Computed values

BLYP gives orthorhombic Ca2PtZn (space group Amm2) a DOS within ~0.2 eV of E_F of 0.556 states/eV per atom and an average band velocity magnitude at E_F of 4.896 10⁵ m/s. LDA predicts that the (110) surface of Mo (space group Im-3m) (6.7 Å film) has a DOS within ~0.2 eV of E_F of 1.016 states/eV per atom. PBE predicts that a (110)-oriented tetragonal RuIr surface (space group P4/mmm) (9.6 Å slab) has a DOS within ~0.2 eV of E_F of 1.331 states/eV per atom. r²SCAN gives a (111)-oriented cubic CrAu3 surface (space group Pm-3m) (4.7 Å slab) (remark: doubtful) a DOS within ~0.2 eV of E_F of 0.387 states/eV per atom.